Task: estimate the DFT-PBE result for In substituting for Ti in ZrTiO4 (I-4m2) (1 in 5).
Answer: substitution energy E_sub 6.5 eV

Task: estimate the PBE+D3(BJ) result for Pb at the Bi position in BiTaSe₄ (P6̄m2) (under -1.5% of biaxial strain in the (0001) plane, 1 in 4).
Answer: substitution energy E_sub 0.2 eV